Computed values

Crystal & Symmetry & Theory & Volume after relaxation with a machine-learning interatomic potential instead of DFT [Å³ per atom] & Formation energy from a machine-learning potential on its own relaxed structure without DFT relaxation [eV/atom] & Machine-learned force field energy above the hull of competing phases (MLFF-optimised geometry, not optimised by DFT) [meV/atom] \\
\hline
Lu3Ti2Pt3 & P6_3/mcm, no. 193 & a learned potential, on a structure that the potential relaxed and DFT didn't & 19.20 & -0.973 & 32 \\
Mg2Sn7Sb2Te8 & R-3m & a learned potential, on a structure that the potential relaxed and DFT didn't & 31.47 & -0.305 & 120 \\
TiNb3Al8 & I4/mmm, no. 139 & a learned potential, on a structure that the potential relaxed and DFT didn't & 15.99 & -0.399 & 32 \\
Ca2AlN & Cmcm, no. 63 & a learned potential, on a structure that the potential relaxed and DFT didn't & 20.89 & -0.591 & 224 \\
SrZr3O7 & Cmcm & a learned potential, on a structure that the potential relaxed and DFT didn't & 12.80 & -3.689 & 65 \\
CsW9GaSb4 & P4/mmm, no. 123 & a learned potential, on a structure that the potential relaxed and DFT didn't & 21.75 & 0.110 & 233 \\
magnesium hafnate (MgHfO3) & R-3, no. 148 & a learned potential, on a structure that the potential relaxed and DFT didn't & 11.40 & -3.522 & 72 \\
B5CN4 & I-4m2, no. 119 & a learned potential, on a structure that the potential relaxed and DFT didn't & 6.01 & -0.964 & 119 \\
Rb2Y4Ti4O15 & P42/mcm & a learned potential, on a structure that the potential relaxed and DFT didn't & 14.77 & -3.406 & 59 \\
ScTi7Mo6Pt2B16 & Pmmm & a learned potential, on a structure that the potential relaxed and DFT didn't & 10.32 & -0.834 & 30 \\
HfGe & Cmcm, no. 63 & a learned potential, on a structure that the potential relaxed and DFT didn't & 19.44 & -0.584 & 150 \\
lutetium tritelluride (LuTe3) & P2_1/m, no. 11 & a learned potential, on a structure that the potential relaxed and DFT didn't & 32.57 & -0.863 & 126 \\